Computed values

compound & system & functional & remark & generalised configuration coordinate offset ΔQ between the 0 and -1 charge states [amu^½ Å] & maximum displacement of any atom between the q = 0 and q = -1 geometries [Å] \\
\hline
β-Ga$_{2}$O$_{3}$ & nearest-neighbor C$_{O}$–H$_{i}$ pair, on the O site with 3 Ga neighbours at a mean 1.91 Å, net spin 1 μB at charge 0 and 0 μB at charge -1 & HSE & one charge is never the lowest (negative U) & 2.25 & 0.14 \\